We ran LAK on r2SCAN geometries on an O atom (bonded to 1 In and 2 Ga; 3.90 Å from the defect) at an O vacancy holding two H (charge +2; as one H on metal and a hydroxyl; the missing O was bonded to 3 In and 1 Zn; nearest metals In at 2.0 Å, In at 2.3 Å, In at 2.4 Å, Zn at 2.4 Å and Zn at 3.0 Å) in amorphous InGaZnO4 (remark: such values missed their lab check; a learned potential made the glass) and found that its ¹⁷O quadrupole coupling constant (C_Q) is -3.32 MHz.